Relaxed structures from a DFT study of these cases:
- a 2-atom Nb cluster on bare rutile TiO2(110)
- a single Nb adatom on bare rutile TiO2(110)
- a 3-atom Nb cluster on bare rutile TiO2(110)
- a 4-atom Nb cluster on bare rutile TiO2(110)
- a 5-atom Nb cluster on bare rutile TiO2(110)
- a 6-atom Nb cluster on bare rutile TiO2(110)

They can include metastable forms and reference structures, such as a clean host or a free molecule. Learned potentials proposed many of the starting structures, and made any amorphous part.

A slab (H12NbO78Ti36, net moment 3 μB), relaxed in r2SCAN+rVV10 with the first 54 atoms held:
127
Lattice="10.9719 0 0 3.3121 10.4601 0 0 0 28.6" pbc="T T F"
H 0.693 0.504 2
H 3.074 2.247 2
H 5.455 3.991 2
H 7.836 5.734 2
H 10.216 7.477 2
H 12.597 9.221 2
H 6.2 1.511 2.433
O 2.484 1.582 2.391
O 4.865 3.325 2.391
H 8.581 3.255 2.433
H 10.962 4.998 2.433
O 7.245 5.068 2.391
H 2.371 6.741 2.433
O 9.626 6.812 2.391
H 4.751 8.485 2.433
O 12.007 8.555 2.391
H 7.132 10.228 2.433
O 3.415 10.298 2.391
O 6.676 0.872 3.001
O 9.057 2.615 3.001
O 11.438 4.358 3.001
O 2.846 6.102 3.001
O 5.227 7.845 3.001
O 7.608 9.588 3.001
Ti 0 0 4.27
Ti 5.486 0 4.27
O 9.032 0.152 4.27
O 4.321 1.591 4.27
Ti 2.381 1.743 4.27
Ti 7.867 1.743 4.27
O 11.413 1.895 4.27
O 6.701 3.335 4.27
Ti 4.761 3.487 4.27
Ti 10.247 3.487 4.27
O 2.821 3.639 4.27
O 9.082 5.078 4.27
Ti 1.656 5.23 4.27
Ti 7.142 5.23 4.27
O 5.202 5.382 4.27
O 11.463 6.822 4.27
Ti 4.037 6.973 4.27
Ti 9.523 6.973 4.27
O 7.583 7.125 4.27
O 2.871 8.565 4.27
Ti 6.417 8.717 4.27
Ti 11.903 8.717 4.27
O 9.964 8.869 4.27
O 5.252 10.308 4.27
O 6.676 0.872 5.538
O 9.057 2.615 5.538
O 11.438 4.358 5.538
O 2.846 6.102 5.538
O 5.227 7.845 5.538
O 7.608 9.588 5.538
O 2.41 1.723 6.313
O 4.786 3.464 6.313
O 7.166 5.213 6.313
O 9.545 6.961 6.317
O 11.922 8.704 6.316
O 3.334 10.444 6.311
O 8.641 0.701 7.534
Ti 1.211 0.858 7.469
Ti 6.709 0.876 7.547
Ti 3.589 2.609 7.473
Ti 5.969 4.355 7.469
Ti 8.356 6.085 7.467
O 7.188 7.669 7.532
Ti 10.738 7.829 7.477
Ti 7.611 9.553 7.545
Ti 13.114 9.581 7.468
O 4.751 1.014 7.61
O 11.019 2.442 7.559
O 7.128 2.764 7.558
O 2.43 4.182 7.554
O 9.505 4.508 7.585
O 4.809 5.929 7.559
O 11.885 6.254 7.575
O 3.296 7.996 7.586
O 9.566 9.42 7.57
O 5.676 9.734 7.559
Ti 9.082 2.607 7.67
Ti 11.46 4.341 7.655
Ti 2.858 6.09 7.656
Ti 5.233 7.826 7.668
O 2.397 1.73 8.86
O 4.782 3.477 8.859
O 7.153 5.226 8.855
O 9.531 6.988 8.868
O 11.899 8.721 8.868
O 3.325 10.458 8.854
O 6.799 0.892 9.535
O 11.472 4.342 9.548
O 2.861 6.072 9.547
O 7.558 9.482 9.532
O 9.086 2.581 9.57
O 5.26 7.813 9.569
Ti 5.445 0.062 10.467
Ti 2.392 1.721 10.646
Ti 4.791 3.476 10.647
Ti 7.156 5.219 10.645
Ti 3.331 10.455 10.644
Ti 9.528 6.9 10.653
Ti 11.988 8.694 10.653
O 2.866 8.569 10.948
O 9.088 0.101 11.02
O 4.341 1.574 10.967
Ti 7.987 1.811 11.031
O 11.477 1.849 10.981
O 6.703 3.341 10.996
Ti 10.331 3.492 11
O 2.887 3.562 11.007
O 9.091 5.095 10.953
Ti 1.677 5.212 10.999
O 5.237 5.313 10.982
Ti 4.022 6.897 11
O 11.437 6.868 10.994
O 7.623 7.064 11.022
Ti 6.326 8.628 11.027
O 5.254 10.316 10.993
O 9.963 8.877 11.148
O 9.13 2.645 12.115
O 11.472 4.357 12.098
O 2.847 6.077 12.098
O 5.188 7.791 12.115
O 6.866 0.947 12.349
O 7.491 9.443 12.34
Nb 9.252 9.854 12.796

A slab (H12NbO78Ti36, net moment 3 μB), relaxed in r2SCAN+rVV10 with the first 54 atoms held:
127
Lattice="10.9719 0 0 3.3121 10.4601 0 0 0 28.6" pbc="T T F"
H 0.693 0.504 2
H 3.074 2.247 2
H 5.455 3.991 2
H 7.836 5.734 2
H 10.216 7.477 2
H 12.597 9.221 2
H 6.2 1.511 2.433
O 2.484 1.582 2.391
O 4.865 3.325 2.391
H 8.581 3.255 2.433
H 10.962 4.998 2.433
O 7.245 5.068 2.391
H 2.371 6.741 2.433
O 9.626 6.812 2.391
H 4.751 8.485 2.433
O 12.007 8.555 2.391
H 7.132 10.228 2.433
O 3.415 10.298 2.391
O 6.676 0.872 3.001
O 9.057 2.615 3.001
O 11.438 4.358 3.001
O 2.846 6.102 3.001
O 5.227 7.845 3.001
O 7.608 9.588 3.001
Ti 0 0 4.27
Ti 5.486 0 4.27
O 9.032 0.152 4.27
O 4.321 1.591 4.27
Ti 2.381 1.743 4.27
Ti 7.867 1.743 4.27
O 11.413 1.895 4.27
O 6.701 3.335 4.27
Ti 4.761 3.487 4.27
Ti 10.247 3.487 4.27
O 2.821 3.639 4.27
O 9.082 5.078 4.27
Ti 1.656 5.23 4.27
Ti 7.142 5.23 4.27
O 5.202 5.382 4.27
O 11.463 6.822 4.27
Ti 4.037 6.973 4.27
Ti 9.523 6.973 4.27
O 7.583 7.125 4.27
O 2.871 8.565 4.27
Ti 6.417 8.717 4.27
Ti 11.903 8.717 4.27
O 9.964 8.869 4.27
O 5.252 10.308 4.27
O 6.676 0.872 5.538
O 9.057 2.615 5.538
O 11.438 4.358 5.538
O 2.846 6.102 5.538
O 5.227 7.845 5.538
O 7.608 9.588 5.538
O 2.405 1.721 6.312
O 4.785 3.47 6.311
O 7.166 5.216 6.314
O 9.544 6.958 6.314
O 11.925 8.698 6.311
O 3.342 10.441 6.313
Ti 1.218 0.854 7.473
Ti 3.596 2.599 7.467
Ti 5.977 4.332 7.473
O 4.808 5.926 7.532
Ti 8.363 6.071 7.471
Ti 5.239 7.798 7.546
Ti 10.736 7.835 7.466
O 9.573 9.415 7.534
Ti 13.125 9.567 7.47
O 8.639 0.697 7.556
O 4.746 1.021 7.561
O 11.023 2.439 7.554
O 7.123 2.764 7.585
O 2.428 4.185 7.558
O 9.504 4.51 7.575
O 11.888 6.253 7.585
O 7.186 7.675 7.563
O 3.296 7.993 7.559
Ti 7.642 9.582 7.551
O 5.682 9.734 7.604
Ti 6.706 0.859 7.658
Ti 9.086 2.59 7.652
Ti 11.459 4.338 7.652
Ti 2.853 6.08 7.659
O 2.4 1.735 8.859
O 4.773 3.486 8.856
O 7.15 5.244 8.867
O 9.517 6.978 8.869
O 11.917 8.716 8.857
O 3.328 10.449 8.86
O 9.093 2.592 9.547
O 11.458 4.324 9.549
O 5.188 7.744 9.531
O 7.721 9.601 9.535
O 6.703 0.833 9.567
O 2.887 6.069 9.568
Ti 6.371 8.783 10.495
Ti 2.413 1.737 10.647
Ti 4.776 3.477 10.646
Ti 9.608 6.945 10.649
Ti 11.923 8.713 10.644
Ti 3.322 10.44 10.647
Ti 7.154 5.152 10.65
O 6.712 3.349 10.946
O 11.46 6.827 10.947
Ti 5.612 0.068 11.02
O 9.096 0.103 10.984
O 4.325 1.598 10.991
Ti 7.954 1.749 11.001
O 11.477 1.821 11.008
Ti 10.274 3.469 10.999
O 2.86 3.572 10.984
O 9.061 5.117 10.986
Ti 1.644 5.158 11.002
O 5.248 5.32 11.02
Ti 3.95 6.888 11.019
O 2.875 8.574 10.992
O 10.022 8.816 11.019
O 5.271 10.296 10.972
O 7.595 7.124 11.16
O 6.749 0.899 12.112
O 9.091 2.613 12.098
O 11.442 4.336 12.099
O 2.813 6.052 12.112
O 5.128 7.707 12.321
O 7.796 9.657 12.341
Nb 6.887 8.101 12.805

A slab (H12NbO78Ti36, net moment 1.6 μB), relaxed in r2SCAN+rVV10 with the first 54 atoms held:
127
Lattice="10.9719 0 0 3.3121 10.4601 0 0 0 28.6" pbc="T T F"
H 0.693 0.504 2
H 3.074 2.247 2
H 5.455 3.991 2
H 7.836 5.734 2
H 10.216 7.477 2
H 12.597 9.221 2
H 6.2 1.511 2.433
O 2.484 1.582 2.391
O 4.865 3.325 2.391
H 8.581 3.255 2.433
H 10.962 4.998 2.433
O 7.245 5.068 2.391
H 2.371 6.741 2.433
O 9.626 6.812 2.391
H 4.751 8.485 2.433
O 12.007 8.555 2.391
H 7.132 10.228 2.433
O 3.415 10.298 2.391
O 6.676 0.872 3.001
O 9.057 2.615 3.001
O 11.438 4.358 3.001
O 2.846 6.102 3.001
O 5.227 7.845 3.001
O 7.608 9.588 3.001
Ti 0 0 4.27
Ti 5.486 0 4.27
O 9.032 0.152 4.27
O 4.321 1.591 4.27
Ti 2.381 1.743 4.27
Ti 7.867 1.743 4.27
O 11.413 1.895 4.27
O 6.701 3.335 4.27
Ti 4.761 3.487 4.27
Ti 10.247 3.487 4.27
O 2.821 3.639 4.27
O 9.082 5.078 4.27
Ti 1.656 5.23 4.27
Ti 7.142 5.23 4.27
O 5.202 5.382 4.27
O 11.463 6.822 4.27
Ti 4.037 6.973 4.27
Ti 9.523 6.973 4.27
O 7.583 7.125 4.27
O 2.871 8.565 4.27
Ti 6.417 8.717 4.27
Ti 11.903 8.717 4.27
O 9.964 8.869 4.27
O 5.252 10.308 4.27
O 6.676 0.872 5.538
O 9.057 2.615 5.538
O 11.438 4.358 5.538
O 2.846 6.102 5.538
O 5.227 7.845 5.538
O 7.608 9.588 5.538
O 2.411 1.724 6.312
O 4.785 3.463 6.312
O 7.165 5.214 6.31
O 9.544 6.963 6.314
O 11.921 8.704 6.314
O 3.334 10.444 6.31
O 8.645 0.695 7.534
Ti 1.21 0.86 7.468
Ti 6.71 0.876 7.542
Ti 3.588 2.609 7.474
Ti 5.968 4.355 7.469
Ti 8.355 6.085 7.468
O 7.191 7.665 7.533
Ti 10.736 7.83 7.475
Ti 7.609 9.554 7.541
Ti 13.114 9.58 7.468
O 4.747 1.02 7.609
O 11.024 2.436 7.556
O 7.124 2.771 7.56
O 2.435 4.176 7.553
Ti 11.458 4.344 7.646
O 9.501 4.515 7.582
O 4.813 5.923 7.556
Ti 2.858 6.09 7.647
O 11.88 6.261 7.573
O 3.291 8.003 7.581
O 9.57 9.415 7.569
O 5.671 9.741 7.558
Ti 9.082 2.608 7.663
Ti 5.234 7.827 7.662
O 2.397 1.73 8.86
O 4.782 3.476 8.86
O 7.153 5.226 8.856
O 9.53 6.987 8.868
O 11.9 8.722 8.869
O 3.324 10.458 8.856
O 6.796 0.895 9.531
O 11.47 4.342 9.544
O 2.861 6.072 9.543
O 7.557 9.486 9.529
O 9.084 2.583 9.566
O 5.26 7.815 9.566
Ti 5.444 0.064 10.463
Ti 2.394 1.722 10.646
Ti 4.79 3.475 10.647
Ti 7.153 5.22 10.644
Ti 3.33 10.457 10.644
Ti 9.529 6.901 10.651
Ti 11.984 8.694 10.651
O 9.089 0.101 11.021
O 4.341 1.574 10.967
Ti 7.99 1.813 11.028
O 11.477 1.848 10.983
O 6.706 3.344 10.994
Ti 10.332 3.493 10.993
O 2.885 3.563 11.008
O 9.089 5.096 10.952
Ti 1.677 5.212 10.994
O 5.238 5.314 10.983
Ti 4.019 6.899 10.994
O 11.437 6.87 10.995
O 7.623 7.064 11.02
O 2.863 8.573 10.952
Ti 6.324 8.629 11.026
O 5.25 10.315 10.994
O 9.964 8.88 11.144
O 9.132 2.645 12.112
O 11.47 4.359 12.094
O 2.846 6.08 12.094
O 5.186 7.792 12.111
O 6.867 0.948 12.348
O 7.491 9.442 12.34
Nb 9.252 9.854 12.791

A slab (H12NbO78Ti36, net moment 2.5 μB), relaxed in r2SCAN+rVV10 with the first 54 atoms held:
127
Lattice="10.9719 0 0 3.3121 10.4601 0 0 0 28.6" pbc="T T F"
H 0.693 0.504 2
H 3.074 2.247 2
H 5.455 3.991 2
H 7.836 5.734 2
H 10.216 7.477 2
H 12.597 9.221 2
H 6.2 1.511 2.433
O 2.484 1.582 2.391
O 4.865 3.325 2.391
H 8.581 3.255 2.433
H 10.962 4.998 2.433
O 7.245 5.068 2.391
H 2.371 6.741 2.433
O 9.626 6.812 2.391
H 4.751 8.485 2.433
O 12.007 8.555 2.391
H 7.132 10.228 2.433
O 3.415 10.298 2.391
O 6.676 0.872 3.001
O 9.057 2.615 3.001
O 11.438 4.358 3.001
O 2.846 6.102 3.001
O 5.227 7.845 3.001
O 7.608 9.588 3.001
Ti 0 0 4.27
Ti 5.486 0 4.27
O 9.032 0.152 4.27
O 4.321 1.591 4.27
Ti 2.381 1.743 4.27
Ti 7.867 1.743 4.27
O 11.413 1.895 4.27
O 6.701 3.335 4.27
Ti 4.761 3.487 4.27
Ti 10.247 3.487 4.27
O 2.821 3.639 4.27
O 9.082 5.078 4.27
Ti 1.656 5.23 4.27
Ti 7.142 5.23 4.27
O 5.202 5.382 4.27
O 11.463 6.822 4.27
Ti 4.037 6.973 4.27
Ti 9.523 6.973 4.27
O 7.583 7.125 4.27
O 2.871 8.565 4.27
Ti 6.417 8.717 4.27
Ti 11.903 8.717 4.27
O 9.964 8.869 4.27
O 5.252 10.308 4.27
O 6.676 0.872 5.538
O 9.057 2.615 5.538
O 11.438 4.358 5.538
O 2.846 6.102 5.538
O 5.227 7.845 5.538
O 7.608 9.588 5.538
O 10.972 0.041 6.308
O 2.373 1.772 6.306
O 4.769 3.496 6.314
O 7.124 5.252 6.309
O 9.503 7.001 6.311
O 11.883 8.758 6.329
Ti 6.522 1.088 7.428
Ti 13.165 9.549 7.447
Ti 1.211 0.906 7.475
O 4.677 1.05 7.523
Ti 3.52 2.693 7.481
O 7.116 2.838 7.531
O 2.393 4.204 7.548
Ti 5.897 4.431 7.488
Ti 8.31 6.104 7.457
O 11.862 6.244 7.497
Ti 10.749 7.784 7.454
O 3.311 8.015 7.494
O 10.983 2.462 7.603
Ti 11.406 4.369 7.612
O 9.465 4.524 7.572
O 4.803 5.965 7.556
Ti 2.838 6.12 7.642
O 7.183 7.712 7.602
Ti 5.236 7.883 7.609
O 5.676 9.782 7.575
O 8.52 0.641 7.803
Ti 9.067 2.64 7.765
O 9.663 9.515 7.807
Ti 7.591 9.593 7.765
O 0.009 0.03 8.828
O 9.499 6.984 8.837
O 2.391 1.803 8.858
O 4.743 3.508 8.863
O 7.106 5.251 8.863
O 12.072 8.5 8.944
Ti 10.94 10.062 9.315
O 2.843 6.11 9.477
O 6.52 1.088 9.626
O 8.987 2.688 9.605
O 11.399 4.455 9.562
O 5.156 7.918 9.558
O 7.57 9.683 9.61
Ti 10.929 0.245 10.595
Ti 9.322 7.123 10.596
Ti 2.37 1.887 10.671
Ti 4.673 3.541 10.677
Ti 7.064 5.304 10.657
O 8.919 0.14 10.753
O 10.029 8.98 10.751
Ti 12.531 5.224 10.936
Ti 4.091 7.049 10.924
O 7.478 7.168 10.945
O 1.863 0.012 10.986
O 11.393 2.017 10.955
O 8.945 5.207 10.982
O 5.136 5.434 11.025
Nb 12.184 8.355 10.985
O 6.624 3.479 11.103
Ti 10.172 3.624 11.055
O 2.805 3.772 11.097
O 11.121 6.767 11.087
O 3.042 8.875 11.07
Ti 6.296 8.861 11.051
Ti 5.35 0.147 11.171
O 4.242 1.709 11.181
Ti 7.769 1.929 11.165
O 2.434 6.684 11.836
O 11.397 4.421 12.113
O 5.192 7.888 12.104
O 6.676 0.888 12.189
O 9.048 2.676 12.173
O 7.572 9.593 12.17

A slab (H12NbO78Ti36, net moment 1.4 μB), relaxed in PBEsol with the first 54 atoms held:
127
Lattice="10.9719 0 0 3.3121 10.4601 0 0 0 28.6" pbc="T T F"
H 0.693 0.504 2
H 3.074 2.247 2
H 5.455 3.991 2
H 7.836 5.734 2
H 10.216 7.477 2
H 12.597 9.221 2
H 6.2 1.511 2.433
O 2.484 1.582 2.391
O 4.865 3.325 2.391
H 8.581 3.255 2.433
H 10.962 4.998 2.433
O 7.245 5.068 2.391
H 2.371 6.741 2.433
O 9.626 6.812 2.391
H 4.751 8.485 2.433
O 12.007 8.555 2.391
H 7.132 10.228 2.433
O 3.415 10.298 2.391
O 6.676 0.872 3.001
O 9.057 2.615 3.001
O 11.438 4.358 3.001
O 2.846 6.102 3.001
O 5.227 7.845 3.001
O 7.608 9.588 3.001
Ti 0 0 4.27
Ti 5.486 0 4.27
O 9.032 0.152 4.27
O 4.321 1.591 4.27
Ti 2.381 1.743 4.27
Ti 7.867 1.743 4.27
O 11.413 1.895 4.27
O 6.701 3.335 4.27
Ti 4.761 3.487 4.27
Ti 10.247 3.487 4.27
O 2.821 3.639 4.27
O 9.082 5.078 4.27
Ti 1.656 5.23 4.27
Ti 7.142 5.23 4.27
O 5.202 5.382 4.27
O 11.463 6.822 4.27
Ti 4.037 6.973 4.27
Ti 9.523 6.973 4.27
O 7.583 7.125 4.27
O 2.871 8.565 4.27
Ti 6.417 8.717 4.27
Ti 11.903 8.717 4.27
O 9.964 8.869 4.27
O 5.252 10.308 4.27
O 6.676 0.872 5.538
O 9.057 2.615 5.538
O 11.438 4.358 5.538
O 2.846 6.102 5.538
O 5.227 7.845 5.538
O 7.608 9.588 5.538
O 2.417 1.717 6.315
O 4.793 3.455 6.315
O 7.187 5.205 6.316
O 9.569 6.945 6.33
O 11.933 8.676 6.33
O 3.335 10.423 6.316
O 8.641 0.687 7.523
Ti 1.204 0.858 7.463
Ti 6.721 0.859 7.519
O 11.014 2.419 7.528
Ti 3.594 2.603 7.474
O 2.439 4.172 7.54
Ti 5.98 4.354 7.464
O 4.833 5.927 7.528
Ti 8.368 6.093 7.483
O 7.199 7.664 7.516
Ti 10.735 7.833 7.512
O 9.577 9.408 7.523
Ti 7.612 9.546 7.503
Ti 13.109 9.566 7.482
O 4.748 1.015 7.624
Ti 9.084 2.606 7.618
O 7.123 2.756 7.575
Ti 11.466 4.335 7.649
O 9.507 4.502 7.605
O 11.894 6.244 7.625
Ti 5.235 7.822 7.614
O 3.303 7.994 7.604
O 5.684 9.737 7.566
Ti 2.869 6.074 7.65
O 0.006 0.005 8.863
O 2.378 1.742 8.854
O 4.777 3.499 8.854
O 7.15 5.239 8.864
O 9.508 7.002 8.891
O 11.896 8.748 8.89
O 6.769 0.808 9.531
O 11.481 4.225 9.546
O 2.974 6.03 9.547
O 7.632 9.476 9.504
O 9.086 2.53 9.564
O 5.311 7.799 9.563
Ti 5.292 0.234 10.415
Ti 2.342 1.738 10.641
Ti 4.799 3.531 10.64
Ti 7.173 5.223 10.653
O 11.538 6.736 10.7
Ti 9.593 6.765 10.684
Ti 12.1 8.597 10.681
Ti 3.329 10.441 10.652
O 4.281 1.665 10.99
Ti 8.026 1.794 10.959
O 6.704 3.314 10.952
Ti 10.362 3.449 11.013
O 2.88 3.578 11.011
O 9.095 5.017 10.97
Ti 1.71 5.174 10.971
Ti 4.055 6.862 11.015
O 2.945 8.546 10.969
Ti 6.334 8.59 10.951
O 5.288 10.313 10.955
O 9.059 0.04 11.072
O 11.464 1.819 11.073
O 5.275 5.321 11.074
O 7.699 7.084 11.078
O 10.339 8.391 11.787
O 9.105 2.589 12.106
O 11.467 4.368 12.091
O 2.843 6.089 12.093
O 5.254 7.805 12.106
O 7.603 9.647 12.202
O 6.696 0.933 12.286
Nb 9.373 9.73 12.656

A slab (H12NbO78Ti36, net moment 1.5 μB), relaxed in rev-vdW-DF2 with the first 54 atoms held:
127
Lattice="10.9719 0 0 3.3121 10.4601 0 0 0 28.6" pbc="T T F"
H 0.693 0.504 2
H 3.074 2.247 2
H 5.455 3.991 2
H 7.836 5.734 2
H 10.216 7.477 2
H 12.597 9.221 2
H 6.2 1.511 2.433
O 2.484 1.582 2.391
O 4.865 3.325 2.391
H 8.581 3.255 2.433
H 10.962 4.998 2.433
O 7.245 5.068 2.391
H 2.371 6.741 2.433
O 9.626 6.812 2.391
H 4.751 8.485 2.433
O 12.007 8.555 2.391
H 7.132 10.228 2.433
O 3.415 10.298 2.391
O 6.676 0.872 3.001
O 9.057 2.615 3.001
O 11.438 4.358 3.001
O 2.846 6.102 3.001
O 5.227 7.845 3.001
O 7.608 9.588 3.001
Ti 0 0 4.27
Ti 5.486 0 4.27
O 9.032 0.152 4.27
O 4.321 1.591 4.27
Ti 2.381 1.743 4.27
Ti 7.867 1.743 4.27
O 11.413 1.895 4.27
O 6.701 3.335 4.27
Ti 4.761 3.487 4.27
Ti 10.247 3.487 4.27
O 2.821 3.639 4.27
O 9.082 5.078 4.27
Ti 1.656 5.23 4.27
Ti 7.142 5.23 4.27
O 5.202 5.382 4.27
O 11.463 6.822 4.27
Ti 4.037 6.973 4.27
Ti 9.523 6.973 4.27
O 7.583 7.125 4.27
O 2.871 8.565 4.27
Ti 6.417 8.717 4.27
Ti 11.903 8.717 4.27
O 9.964 8.869 4.27
O 5.252 10.308 4.27
O 6.676 0.872 5.538
O 9.057 2.615 5.538
O 11.438 4.358 5.538
O 2.846 6.102 5.538
O 5.227 7.845 5.538
O 7.608 9.588 5.538
O 2.416 1.714 6.325
O 4.795 3.454 6.325
O 7.186 5.2 6.326
O 9.57 6.939 6.337
O 11.937 8.673 6.337
O 3.341 10.421 6.326
O 8.645 0.687 7.536
Ti 1.206 0.855 7.487
Ti 6.724 0.851 7.537
O 11.016 2.419 7.55
Ti 3.6 2.595 7.494
Ti 5.982 4.349 7.488
O 4.832 5.925 7.549
Ti 8.368 6.088 7.502
O 7.198 7.662 7.533
Ti 10.74 7.826 7.527
O 9.578 9.405 7.52
Ti 7.617 9.545 7.53
Ti 13.114 9.562 7.501
O 4.75 1.015 7.635
O 7.124 2.755 7.603
O 2.439 4.171 7.557
O 9.507 4.502 7.633
O 3.302 7.993 7.628
O 5.686 9.737 7.596
Ti 9.084 2.603 7.652
Ti 11.47 4.33 7.689
Ti 2.874 6.068 7.689
O 11.893 6.244 7.655
Ti 5.239 7.82 7.651
O 10.973 0.01 8.895
O 2.381 1.743 8.886
O 4.775 3.494 8.886
O 7.148 5.241 8.896
O 9.507 7.005 8.917
O 11.89 8.751 8.917
O 6.775 0.791 9.562
O 9.094 2.518 9.607
O 11.486 4.222 9.591
O 2.974 6.022 9.591
O 5.321 7.785 9.606
O 7.658 9.471 9.55
Ti 5.321 0.217 10.492
Ti 2.344 1.731 10.684
Ti 4.8 3.527 10.684
Ti 7.178 5.22 10.695
O 11.54 6.731 10.743
Ti 9.591 6.771 10.717
Ti 12.09 8.599 10.715
Ti 3.327 10.434 10.694
O 4.288 1.651 11.031
Ti 8.027 1.788 11.013
O 6.706 3.301 10.987
O 9.098 5.01 11.012
Ti 1.71 5.17 11.035
O 2.945 8.539 11.011
Ti 6.338 8.586 11.009
O 5.294 10.305 10.994
O 9.051 0.037 11.131
O 11.467 1.816 11.129
Ti 10.36 3.448 11.077
O 2.881 3.572 11.069
O 5.273 5.316 11.129
Ti 4.054 6.862 11.078
O 7.699 7.086 11.131
O 10.31 8.416 11.796
O 9.106 2.58 12.176
O 11.464 4.368 12.167
O 2.841 6.091 12.167
O 5.257 7.801 12.176
O 7.583 9.624 12.312
O 6.687 0.927 12.351
Nb 9.36 9.723 12.755

A slab (H12Nb2O78Ti36, net moment 6 μB), relaxed in r2SCAN+rVV10 with the first 54 atoms held:
128
Lattice="10.9719 0 0 3.3121 10.4601 0 0 0 28.6" pbc="T T F"
H 0.693 0.504 2
H 3.074 2.247 2
H 5.455 3.991 2
H 7.836 5.734 2
H 10.216 7.477 2
H 12.597 9.221 2
H 6.2 1.511 2.433
O 2.484 1.582 2.391
O 4.865 3.325 2.391
H 8.581 3.255 2.433
H 10.962 4.998 2.433
O 7.245 5.068 2.391
H 2.371 6.741 2.433
O 9.626 6.812 2.391
H 4.751 8.485 2.433
O 12.007 8.555 2.391
H 7.132 10.228 2.433
O 3.415 10.298 2.391
O 6.676 0.872 3.001
O 9.057 2.615 3.001
O 11.438 4.358 3.001
O 2.846 6.102 3.001
O 5.227 7.845 3.001
O 7.608 9.588 3.001
Ti 0 0 4.27
Ti 5.486 0 4.27
O 9.032 0.152 4.27
O 4.321 1.591 4.27
Ti 2.381 1.743 4.27
Ti 7.867 1.743 4.27
O 11.413 1.895 4.27
O 6.701 3.335 4.27
Ti 4.761 3.487 4.27
Ti 10.247 3.487 4.27
O 2.821 3.639 4.27
O 9.082 5.078 4.27
Ti 1.656 5.23 4.27
Ti 7.142 5.23 4.27
O 5.202 5.382 4.27
O 11.463 6.822 4.27
Ti 4.037 6.973 4.27
Ti 9.523 6.973 4.27
O 7.583 7.125 4.27
O 2.871 8.565 4.27
Ti 6.417 8.717 4.27
Ti 11.903 8.717 4.27
O 9.964 8.869 4.27
O 5.252 10.308 4.27
O 6.676 0.872 5.538
O 9.057 2.615 5.538
O 11.438 4.358 5.538
O 2.846 6.102 5.538
O 5.227 7.845 5.538
O 7.608 9.588 5.538
O 2.402 1.732 6.311
O 4.779 3.474 6.311
O 7.169 5.224 6.303
O 9.557 6.971 6.3
O 11.91 8.697 6.301
O 3.325 10.443 6.303
Ti 1.188 0.824 7.436
Ti 6.003 4.37 7.436
Ti 6.694 0.873 7.546
O 11.013 2.442 7.546
Ti 3.589 2.606 7.469
O 2.43 4.183 7.547
Ti 11.448 4.32 7.543
O 4.811 5.936 7.545
Ti 2.876 6.102 7.547
Ti 8.421 6.139 7.478
Ti 13.038 9.537 7.479
Ti 7.622 9.565 7.547
O 8.63 0.713 7.564
O 4.741 1.028 7.559
O 7.129 2.772 7.557
O 9.513 4.499 7.576
O 11.9 6.235 7.587
O 7.18 7.684 7.563
Ti 10.743 7.82 7.628
O 3.303 7.987 7.578
O 9.554 9.439 7.573
O 5.67 9.737 7.557
Ti 9.072 2.606 7.723
Ti 5.241 7.832 7.723
O 9.517 6.953 8.815
O 11.938 8.727 8.816
O 0.042 0.018 8.854
O 2.394 1.738 8.873
O 4.775 3.481 8.873
O 7.126 5.204 8.854
O 6.685 0.953 9.533
O 11.468 4.246 9.533
O 2.952 6.048 9.534
O 7.539 9.612 9.531
O 9.076 2.599 9.606
O 5.247 7.831 9.605
Ti 0.053 0.016 10.629
Ti 5.426 0.089 10.614
Ti 2.385 1.725 10.647
Ti 4.788 3.485 10.647
Ti 1.744 5.115 10.612
Ti 7.122 5.193 10.629
O 11.495 6.79 10.67
O 9.966 8.877 10.672
Ti 9.468 6.91 10.787
Ti 11.992 8.758 10.787
O 8.99 5.03 10.95
O 2.956 8.646 10.948
O 9.158 0.176 10.957
O 4.313 1.613 11.017
O 11.491 1.894 11.045
O 6.655 3.313 11.041
O 2.862 3.594 11.023
O 5.191 5.315 11.046
O 7.533 7.02 10.958
O 5.298 10.353 11.04
Ti 7.903 1.711 11.058
Ti 10.24 3.494 11.059
Ti 4.039 6.987 11.059
Ti 6.444 8.677 11.057
O 6.771 0.566 12.08
O 9.072 2.605 12.142
O 11.375 4.642 12.079
O 2.606 6.257 12.081
O 5.242 7.835 12.142
O 7.881 9.414 12.078
Nb 11.556 6.705 12.68
Nb 9.903 8.961 12.68
